DFT results

With hybrid DFT (HSE06), we obtain for ordered Rb0.5K0.5GeH3 (#6) a Debye temperature (elastic) of 200.7 K. With DFT (PBEsol), we obtain for Hf3Mo2Pd (#65) a Debye temperature (elastic) of 279.3 K. Calculations on MnFeNiGa (#216) with DFT (PBEsol) yield a Debye temperature (elastic) of 469.5 K. With EAM (force field), we obtain for Co4CuAg5Al4 (#2) a Debye temperature (elastic) of 322.5 K. Calculations on MnNiSe3 (#148) with MACE-MPA-0 (machine-learned potential) (remark: not the ground state) yield a Debye temperature (elastic) of 254.9 K. With DFT (PBEsol), we obtain for MgTaPt2 (#123) a Debye temperature (elastic) of 326.8 K. Calculations on CaGaBSnO6 (#146) with SevenNet-0 (machine-learned potential) yield a Debye temperature (elastic) of 437.9 K. With MACE-MPA-0 (machine-learned potential), we obtain for Mo2Si3C5 (Imm2) a Debye temperature (elastic) of 576.2 K.